First-principles data

We ran transition-state theory on HSE06-D3(BJ)//r2SCAN+rVV10 on the etch step (*Si)3SiH + HCl(g) → (*Si)3SiCl + H2(g) (HCl replacing H) on Si(111):H with one H per top Si (1.15 nm^2 surface supercell) (remark: r2SCAN+rVV10 missed its lab check on barriers) and found that its log10 of the rate of crossing the barrier in s⁻¹ (from the gas at 1 Torr, per free site, 25 °C) is -17.5, its log10 of the rate of crossing the barrier in s⁻¹ (from the gas at 1 Torr, per free site, 250 °C) is -8.6, its log10 of the rate of crossing the barrier in s⁻¹ (from the gas at 1 Torr, per free site, 600 °C) is -3.8, its log10 of the rate constant of crossing the barrier in s⁻¹ (from the adsorbed state, 25 °C) is -11.2 and its log10 of the rate constant of crossing the barrier in s⁻¹ (from the adsorbed state, 250 °C) is -1.4. When the etch step (*O)3SiCl + HF(g) → (*O)3SiF + HCl(g) (HF replacing Cl) on α-cristobalite SiO2(101) surface with a coverage of 4.9 Cl/nm² (supercell cross-section 1.63 nm²) is calculated with transition-state theory on RPBE//r2SCAN+rVV10 (remark: r2SCAN+rVV10 missed its lab check on barriers), the log10 of the rate of crossing the barrier in s⁻¹ (from the gas at 1 Torr, per free site, 25 °C) is -20.7, the log10 of the rate of crossing the barrier in s⁻¹ (from the gas at 1 Torr, per free site, 250 °C) is -10.8 and the log10 of the rate of crossing the barrier in s⁻¹ (from the gas at 1 Torr, per free site, 600 °C) is -5.4.